{"formula": "La4Ge2Sb", "sg": "I-42d", "xc": "DFT (r2SCAN)", "C11 [GPa]": 91.3, "C12 [GPa]": 21.9, "C13 [GPa]": 33.9, "C33 [GPa]": 106, "C44 [GPa]": 24.8, "C66 [GPa]": 21.8}
{"formula": "Nb7Ru6B8", "sg": "P6/m", "xc": "DFT (r2SCAN)", "plasma energy [eV]": 2.46, "√⟨v_F²⟩ [×10⁵ m/s]": 2.58, "resistivity–mean free path product (ρλ) [×10⁻¹⁶ Ω m²]": 24.2, "minimum unscreened plasma frequency [eV]": 1.70, "largest principal value of ω_p [eV]": 3.51, "figure of merit ρλ along the optimal transport axis [×10⁻¹⁶ Ω m²]": 12.9}
{"formula": "AgZn3Ga3", "sg": "P6_3/m", "xc": "DFT (r2SCAN)", "Ag 4d partial density of states at the Fermi level per eV per Ag atom": 0.059, "Zn 3d partial density of states at the Fermi level per eV per Zn atom": 0.007, "Ga 4s partial density of states at the Fermi level per eV per Ga atom": 0.14, "Ga 4p partial density of states at the Fermi level per eV per Ga atom": 0.31}
{"formula": "MnIr3Al4", "sg": "Pmmm", "xc": "DFT (r2SCAN)", "D(E_F) with spin-orbit interaction [per eV per atom]": 0.32, "SOC-corrected cohesive energy [eV atom⁻¹]": 5.41}